First-principles data

When montroydite (HgO) (+1.12% shear strain between [100] and [001]) is calculated with HSE06+D3 (remark: doubtful: two programs disagree under rVV10), the computed smallest direct gap is 3.030 eV. We ran HSE06@PBE on K2S (space group Fm-3m) (+2% uniaxial strain along [111]) and found that its computed smallest direct gap is 3.517 eV. We ran HSE12s on wurtzite MgTe (space group P63mc) (+0.75% biaxial strain in the (0001) plane) and found that its computed smallest direct gap is 3.249 eV, its energy relative to the unstrained cell is 0.759 meV/atom and its mean in-plane stress, positive in tension is 0.494 GPa. When unstrained MgTe (β, wurtzite, P63mc) is measured, the band gap is 3.49 eV (direct). When ZnS (space group P3m1) (+1.8% shear strain between [0001] and [1-100]) is calculated with DFT (PBEsol), the computed smallest direct gap is 2.095 eV. In experiments on unstrained ZnS (sphalerite, F-43m), the band gap is 3.6 eV (at Γ). We ran optB88-vdW on tetragonal Na2GeMoN4 (space group I-4, no. 82) and found that its computed smallest direct gap is 1.871 eV. We ran DFT (PBEsol) on Li2TiF6 (space group P-31m) and found that its computed smallest direct gap is 4.791 eV. When triclinic ordered Cs0.5K0.5SbS0.5Se1.5 (space group P1, no. 1) (-2.25% biaxial strain in the (001) plane) is calculated with HSE06 hybrid DFT, the computed smallest direct gap is 2.345 eV. We ran HSE06 hybrid DFT on orthorhombic ordered Cd0.5Hg0.25Mg0.25Se (space group Pmm2, no. 25) and found that its computed smallest direct gap is 1.377 eV. When rhombohedral ordered In0.5Al0.5N (space group R3m, no. 160) (+1.6% biaxial strain in the (10-10) plane, other dimensions held) is calculated with HSE06 hybrid DFT, the computed smallest direct gap is 1.742 eV. In experiments on In0.5Al0.5N (alloy, wurtzite, P63mc), the optical gap is 2.56 eV (film, sputtered on sapphire, degenerate n-type 10^20-10^21 cm-3, Burstein-Moss shifted). We ran HSE06 hybrid DFT on Ca4SSe3 (space group Cmmm) and found that its computed smallest direct gap is 3.080 eV. We ran DFT-LDA on trigonal NaLiCdO2 (space group P3m1, no. 156) and found that its computed smallest direct gap is 0.946 eV. We ran HSE06 hybrid DFT on monoclinic RbTlCuAuI4 (space group C2, no. 5) (+1% uniaxial strain along [100], other dimensions held) and found that its computed smallest direct gap is 3.752 eV, its energy relative to the unstrained cell is 0.218 meV/atom and its uniaxial stress, positive in tension is 0.148 GPa. We ran HSE06 hybrid DFT on tetragonal AgCuCdSiSe4 (space group I-4, no. 82) (on the lattice of AgCuCdGeSe4) and found that its computed smallest direct gap is 1.283 eV. We ran r2SCAN meta-GGA on tetragonal ordered Sc0.5In0.5N (space group P4/nmm, no. 129) (+1.5% biaxial strain in the (001) plane, other dimensions held) and found that its computed smallest direct gap is 1.044 eV. When tetragonal ordered CdGe0.5Si0.5P2 (space group I-4, no. 82) (at 3 GPa) is calculated with PBEsol+D3(BJ), the computed smallest direct gap is 1.264 eV. When monoclinic B3PAsSb (space group Cm, no. 8) is calculated with DFT-LDA, the computed smallest direct gap is 1.047 eV.